Q: What does HSE06 hybrid DFT give for a thin (101)-oriented layer of Ru$_{2}$PtAl$_{3}$ (approx. thickness: 11 Å, orientation: {310} (parent cubic basis))?
A: The calculated VBM–CBM gap is 0.00 eV.

Q: What does HSE06 hybrid DFT give for monoclinic MgMnF$_{4}$(001) surface (C2/c, no. 15) (slab thickness = 3.6 Å)?
A: The net spin moment is 0.83 μB/atom.

Task: estimate the r2SCAN meta-GGA result for Sr2Ni3Pd3Sn (P1).
Answer: density of states within about 0.4 eV of the Fermi energy 0.696 states/eV per atom, Hill-averaged shear modulus G$_{H}$ 28.46 GPa, polycrystalline Young's modulus (Hill) 77.28 GPa, ΔH$_{mix}$ relative to Sr$_{2}$Pd$_{6}$Sn (C2/m) and Sr$_{2}$Ni$_{6}$Sn (C2/m) 15.39 meV/atom, ν$_{VRH}$ 0.358 and polycrystalline P-wave velocity 4.043 km/s

Task: estimate the r2SCAN meta-GGA result for In3Al2SbAs4 (Cm).
Answer: average distance from Al to its 4 nearest neighbors 2.512 Å

Q: What does HSE06 hybrid DFT give for trigonal TaB$_{2}$ (P$\bar{3}$m1, no. 164)?
A: The density of states within about 0.4 eV of the Fermi energy is 0.290 states/eV per atom.

Task: estimate the vdW-DF result for orthorhombic Ta$_{2}$NbAsP$_{2}$(010) surface (Amm2, no. 38) (slab thickness = 10.0 Å).
Answer: work function 4.27 eV

Q: What does PBEsol+DMFT give for substitutional arsenic on the nitrogen site (As$_{\mathrm{N}}$) (next to 6 Ta) in hexagonal Ta$_{2}$MoN$_{3}$ (P$\bar{6}$m2, no. 187) (1/12 substitution)?
A: The largest local d moment surviving at long times in the paramagnet is 0.110 μB and the largest instantaneous d-electron local moment is 1.686 μB.

Q: What does DFT (PBEsol) give for Cd2Ge2As3P (C2)?
A: The mean atomic volume is 24.2 Å3/atom.

Task: estimate the r2SCAN meta-GGA result for the (110) surface of Sc5Co4Ga (P4/mmm) (8.8 Å film) (remark: doubtful).
Answer: spin polarization near E$_{F}$ -18.81 %

Q: What does HSE06 hybrid DFT give for Be2Zn3SSe4 (I-4m2)?
A: The lattice constant a is 3.814 Å, the cell parameter along the c axis is 27.45 Å, the crystal density is 4.675 g cm⁻³, the mean nearest-neighbour (NN) spacing is 2.330 Å and the shortest interatomic distance is 2.204 Å.

Task: estimate the HSE06 hybrid DFT result for a neutral Nb vacancy (site 2 of 3) in Hf5Nb3CN7 (Pm) (32-atom cell).
Answer: density of states within about 0.4 eV of the Fermi energy 0.225 states/eV per atom

Task: estimate the r2SCAN meta-GGA result for NbCuSe2 (P63mc).
Answer: mean atomic volume 18.9 Å3/atom

Q: What does DFT (PBEsol) give for the neutral lithium vacancy (V$_{\mathrm{Li}}$) in orthorhombic Li$_{2}$FeBr$_{4}$ (Cmmm, no. 65) (28-atom supercell) (remark: doubtful)?
A: The calculated widest band gap in the vicinity of the Fermi level is 0.288 eV.

Task: estimate the r2SCAN meta-GGA result for neutral antisite aluminum on the antimony sublattice (Al$_{\mathrm{Sb}}$) (site 3 of 5) in triclinic Ga$_{5}$AlPSb$_{5}$ (P1, no. 1) (pure-element reservoirs, 24-atom supercell).
Answer: formation enthalpy 1.83 eV

Q: What does MACE-MPA-0+D3(BJ) (machine-learned potential) give for the neutral oxygen vacancy (V$_{\mathrm{O}}$) (next to 2 Ta) in cubic K$_{4}$Ta$_{3}$BiO$_{12}$ (Im$\bar{3}$m, no. 229) (pure-element reservoirs, 40-atom supercell) (remark: doubtful: the cell's symmetry or starting geometry may have kept it from a lower structure)?
A: The formation enthalpy is 2.85 eV.

Q: What does DFT (PBEsol) give for hexagonal CaIn$_{2}$Bi$_{2}$ (P6$_{3}$/mmc, no. 194)?
A: The lowest zone-center optical phonon frequency (negative if imaginary) is 20.30 cm^-1.